PBEsol predicts that ZnN6 in #5 has a volume per atom of 14.1 Å³/atom.
r²SCAN predicts that AlB2N3 in Imm2 (+1% biaxial strain in the (010) plane) has a unit cell dimension a of 2.751 Å, a unit-cell parameter b of 8.143 Å, a c lattice constant of 3.954 Å, a ρ of 3.397 g/cm³, a mean distance to the closest neighbouring atom of 1.617 Å and a smallest first-neighbour distance of nitrogen of 1.569 Å.
HSE06 gives Ag2Ga2SeSTe2 in C2 a ρ of 5.550 g/cm³, a mean distance to the closest neighbouring atom of 2.480 Å, a unit cell dimension a of 12.81 Å, a unit-cell parameter b of 6.300 Å, a c lattice constant of 6.027 Å and an angle between the a and c axes of the conventional cell of 117.4 deg.
SevenNet-l3i5 (machine-learned potential) predicts that LaPdAg2 in #160 (remark: without LO-TO splitting) has an ω_max(Γ) of 146 cm⁻¹.